Relaxed structures from a DFT study of Pt(MeCp)Me3 adsorbed on bare Cu(111)

They can include metastable forms and reference structures, such as a clean host or a free molecule. Learned potentials proposed many of the starting structures, and made any amorphous part.

A slab (C9Cu64H16Pt), relaxed in r2SCAN+rVV10 with the first 32 atoms held:
90
Lattice="10.07 0 0 -5.035 8.7209 0 0 0 27" pbc="T T F"
Cu 0 1.454 5
Cu 2.518 1.454 5
Cu 5.035 1.454 5
Cu 7.553 1.454 5
Cu -1.259 3.634 5
Cu 1.259 3.634 5
Cu 3.776 3.634 5
Cu 6.294 3.634 5
Cu -2.518 5.814 5
Cu 0 5.814 5
Cu 2.518 5.814 5
Cu 5.035 5.814 5
Cu -3.776 7.994 5
Cu -1.259 7.994 5
Cu 1.259 7.994 5
Cu 3.776 7.994 5
Cu 1.259 0.727 7.056
Cu 3.776 0.727 7.056
Cu 6.294 0.727 7.056
Cu 8.811 0.727 7.056
Cu 0 2.907 7.056
Cu 2.518 2.907 7.056
Cu 5.035 2.907 7.056
Cu 7.553 2.907 7.056
Cu -1.259 5.087 7.056
Cu 1.259 5.087 7.056
Cu 3.776 5.087 7.056
Cu 6.294 5.087 7.056
Cu -2.518 7.267 7.056
Cu 0 7.267 7.056
Cu 2.518 7.267 7.056
Cu 5.035 7.267 7.056
Cu 2.478 0.022 9.094
Cu 4.998 0.021 9.094
Cu 7.517 0.019 9.09
Cu 10.03 0.019 9.089
Cu 1.222 2.201 9.092
Cu 3.738 2.202 9.097
Cu 6.257 2.201 9.093
Cu 8.773 2.209 9.106
Cu -0.043 4.379 9.11
Cu 2.482 4.383 9.092
Cu 4.997 4.383 9.094
Cu 7.521 4.384 9.116
Cu -1.298 6.557 9.108
Cu 1.222 6.561 9.096
Cu 3.737 6.564 9.09
Cu 6.257 6.561 9.099
Cu -0.041 1.47 11.115
Cu 2.471 1.481 11.132
Cu 4.986 1.482 11.128
Cu 7.5 1.468 11.113
Cu 1.228 3.654 11.114
Cu 3.728 3.661 11.135
Cu 6.232 3.654 11.111
Cu -0.033 5.847 11.127
Cu 2.475 5.841 11.126
Cu 4.975 5.843 11.119
Cu -2.582 5.859 11.145
Cu -3.829 8.029 11.126
Cu -1.307 8.032 11.114
Cu 1.216 8.023 11.124
Cu 3.729 8.021 11.13
Cu -1.3 3.652 11.173
H -0.915 8.161 13.519
H -0.699 2.856 13.691
H 6.773 3.571 13.671
C -1.083 3.863 13.773
C 7.615 4.243 13.772
C -0.308 5.05 14.03
C -2.533 5.652 14.008
H 0.769 5.099 14.098
H -3.437 6.241 14.056
C -1.196 6.148 14.175
C -0.82 7.563 14.437
H 0.216 7.642 14.769
H -1.47 8.018 15.187
Pt -1.635 4.626 15.932
H -0.159 2.587 16.617
H 5.976 4.108 16.621
H 6.963 2.627 16.763
C 6.925 3.698 16.97
C -0.361 3.534 17.121
H 0.568 4.09 17.246
H -0.747 6.652 17.301
H -2.531 6.595 17.395
C -1.615 6.006 17.45
H 7.013 3.859 18.044
H -0.796 3.333 18.098
H -1.548 5.534 18.429
